Ni₃SbSn₂ (P6/mmm, hexagonal); DFT (PBEsol); mean density of states in a window of roughly ±0.2 eV centred on EF 0.664 states/eV per atom; Voigt–Reuss–Hill shear modulus 55.21 GPa; E_Hill 144.8 GPa; c11 193.4 GPa; c12 100.2 GPa; c13 87.16 GPa
Co₄Mn₃Ge₂ (P3̄m1, trigonal); r2SCAN meta-GGA; mean density of states in a window of roughly ±0.2 eV centred on EF 0.476 states/eV per atom; spin polarization near the Fermi level 0.88 %; Voigt–Reuss–Hill shear modulus 81.48 GPa; E_Hill 204.4 GPa; c11 246.6 GPa; c12 80.48 GPa
AgPdZr₄ (Cmmm, orthorhombic); DFT (PBEsol); mean density of states in a window of roughly ±0.2 eV centred on EF 0.561 states/eV per atom; Voigt–Reuss–Hill shear modulus 43.60 GPa; E_Hill 117.1 GPa; isotropic Poisson ratio (VRH) 0.343; longitudinal acoustic velocity (polycrystalline average) 4.767 km s⁻¹; isotropic aggregate VS 2.333 km s⁻¹
VNbN (P4/nmm, tetragonal); r2SCAN meta-GGA; mean density of states in a window of roughly ±0.2 eV centred on EF 0.479 states/eV per atom; ħω_p (directional average) 5.375 eV; intraband plasma frequency ωp (E ∥ ab) 6.187 eV; ωp ∥ c 3.181 eV; direction-averaged ρλ 9.486 10⁻¹⁶ Ω m²; resistivity–mean free path product in the basal plane 7.301 10⁻¹⁶ Ω m²
BaLa2Se3 (P-3m1), +3.6% shear strain between [11-20] and [0001]; revTPSS; mean density of states in a window of roughly ±0.2 eV centred on EF 0.460 states/eV per atom
AgIrCaBaN (Imma, orthorhombic), +0.5% (001) biaxial strain; HISS+SOC; mean density of states in a window of roughly ±0.2 eV centred on EF 0.396 states/eV per atom; E(ε) − E(0) 0.673 meV per atom; mean in-plane stress σ∥ (positive = tensile) 1.007 GPa
ZrAlSe (P4/nmm); HISS; mean density of states in a window of roughly ±0.2 eV centred on EF 0.251 states/eV per atom
TiSnSSe₃ (P3m1, trigonal); rVV10; mean density of states in a window of roughly ±0.2 eV centred on EF 0.158 states/eV per atom; Voigt–Reuss–Hill shear modulus 19.63 GPa; E_Hill 49.94 GPa; c11 107.6 GPa; c12 28.96 GPa; c13 16.81 GPa
silver, +1.6% uniaxial deformation along [111], cell otherwise fixed; SCC-DFTB (tight binding); mean density of states in a window of roughly ±0.2 eV centred on EF 0.342 states/eV per atom; average Fermi velocity 11.60 10⁵ m/s; E(ε) − E(0) 2.194 meV per atom; uniaxial tensile stress (negative in compression) 2.319 GPa
InNiCoMn (F4̄3m, cubic); DFT (PBEsol); mean density of states in a window of roughly ±0.2 eV centred on EF 0.447 states/eV per atom; average Fermi velocity 4.620 10⁵ m/s; spin polarization near the Fermi level 2.95 %; Voigt–Reuss–Hill shear modulus 70.29 GPa; E_Hill 184.9 GPa; c11 216.6 GPa
In₄NiCuCa₂ (Amm2, orthorhombic); r2SCAN meta-GGA; mean density of states in a window of roughly ±0.2 eV centred on EF 0.369 states/eV per atom
Lu₃AsS₂ (P3̄m1, trigonal); DFT (PBEsol); mean density of states in a window of roughly ±0.2 eV centred on EF 0.337 states/eV per atom; Voigt–Reuss–Hill shear modulus 58.78 GPa; E_Hill 147.7 GPa; c11 174.9 GPa; c12 52.69 GPa; c13 74.91 GPa
Ni₃IrRu₅ (P31m, trigonal); DFT (PBEsol) (remark: doubtful: two programs disagree under PBEsol); mean density of states in a window of roughly ±0.2 eV centred on EF 1.399 states/eV per atom
WPtCd (P4/nmm), +3% biaxial strain in the (001) plane; r2SCAN meta-GGA; mean density of states in a window of roughly ±0.2 eV centred on EF 0.544 states/eV per atom; E(ε) − E(0) 32.07 meV per atom; mean in-plane stress σ∥ (positive = tensile) 8.689 GPa
Si₂Ge₃C (Imm2, orthorhombic), under +2.25% shear between [010] and [100]; SCAN+rVV10; mean density of states in a window of roughly ±0.2 eV centred on EF 0.027 states/eV per atom; E(ε) − E(0) 1.683 meV per atom; shear stress τ 1.333 GPa
MnGaGe (P4/nmm), +1.5% shear strain between [110] and [001]; GAM; mean density of states in a window of roughly ±0.2 eV centred on EF 0.559 states/eV per atom; spin polarization near the Fermi level -25.69 %; largest single-site spin moment (m_max) 3.285 Bohr magnetons; E(ε) − E(0) 0.678 meV per atom; shear stress τ 0.884 GPa [experiment: unstrained MnGaGe (Cu2Sb type, P4/nmm): ordered moment = 1.66 μB (for Mn, M(I) site)]
TaNb6In (Pm-3); HSE06 hybrid DFT; mean density of states in a window of roughly ±0.2 eV centred on EF 0.657 states/eV per atom
Cu₃Ni₂ (P3̄m1, trigonal); HSE06 hybrid DFT; mean density of states in a window of roughly ±0.2 eV centred on EF 0.413 states/eV per atom
CuNbTiHf (P4mm, tetragonal), in the unit cell of HfTiNbAu; HSE06 hybrid DFT; mean density of states in a window of roughly ±0.2 eV centred on EF 0.904 states/eV per atom; average Fermi velocity 4.008 10⁵ m/s
HfAu (P4/nmm); DFT (PBEsol); mean density of states in a window of roughly ±0.2 eV centred on EF 0.495 states/eV per atom; average Fermi velocity 5.082 10⁵ m/s
CuAgMg₄ (I422, tetragonal); r2SCAN meta-GGA; mean density of states in a window of roughly ±0.2 eV centred on EF 0.319 states/eV per atom; ħω_p (directional average) 7.131 eV; intraband plasma frequency ωp (E ∥ ab) 7.426 eV; ωp ∥ c 6.501 eV; direction-averaged ρλ 10.77 10⁻¹⁶ Ω m²; resistivity–mean free path product in the basal plane 10.08 10⁻¹⁶ Ω m²
ScY₂AgC (P4/mmm, tetragonal), in the unit cell of MgY₂ScC; r²SCAN+SOC; mean density of states in a window of roughly ±0.2 eV centred on EF 1.083 states/eV per atom
SrAuO2 (P4/mmm); r2SCAN meta-GGA; mean density of states in a window of roughly ±0.2 eV centred on EF 0.114 states/eV per atom; Voigt–Reuss–Hill shear modulus 49.19 GPa; E_Hill 128.6 GPa; c11 295.8 GPa; c12 137.4 GPa; c13 31.31 GPa
ZnNaCs₂F₆ (Fm3̄m, cubic), under an applied pressure of 8 GPa; HSE06 hybrid DFT (remark: doubtful: the average over energy may be far from the value at the Fermi level itself, and can even change the other way); mean density of states in a window of roughly ±0.2 eV centred on EF 0.807 states/eV per atom
CoW (Pmma, orthorhombic), +1.5% (001) biaxial strain; r2SCAN meta-GGA; mean density of states in a window of roughly ±0.2 eV centred on EF 0.825 states/eV per atom; average Fermi velocity 3.873 10⁵ m/s; E(ε) − E(0) 10.02 meV per atom; mean in-plane stress σ∥ (positive = tensile) 8.189 GPa
InAgTi₄N₂ (P6̄m2, hexagonal); r²SCAN+SOC; mean density of states in a window of roughly ±0.2 eV centred on EF 0.513 states/eV per atom
HfCuP₂ (P4/nmm, tetragonal); DFT-LDA (remark: doubtful: the average over energy may be far from the value at the Fermi level itself, and can even change the other way); mean density of states in a window of roughly ±0.2 eV centred on EF 0.299 states/eV per atom
AlAg₂La₂ (Immm, orthorhombic), in the unit cell of Ca₂Ag₂Al; BEEF-vdW; mean density of states in a window of roughly ±0.2 eV centred on EF 1.033 states/eV per atom
InCuNi₂ (P4/mmm, tetragonal); vdW-DF3-opt2; mean density of states in a window of roughly ±0.2 eV centred on EF 0.336 states/eV per atom; average Fermi velocity 4.443 10⁵ m/s
AlHf₄N₂Te (P6̄m2, hexagonal); DFT (PBEsol); mean density of states in a window of roughly ±0.2 eV centred on EF 0.396 states/eV per atom; Voigt–Reuss–Hill shear modulus 95.17 GPa; E_Hill 238.4 GPa; c11 270.2 GPa; c12 81.40 GPa; c13 118.0 GPa
Pt2CoAl3 (P4/mmm); DFT (PBEsol); mean density of states in a window of roughly ±0.2 eV centred on EF 0.529 states/eV per atom
LaEuPo2 (P4/mmm); r2SCAN meta-GGA; mean density of states in a window of roughly ±0.2 eV centred on EF 0.463 states/eV per atom; average Fermi velocity 5.933 10⁵ m/s; spin polarization near the Fermi level 8.73 %; Voigt–Reuss–Hill shear modulus 23.04 GPa; E_Hill 58.47 GPa; c11 71.35 GPa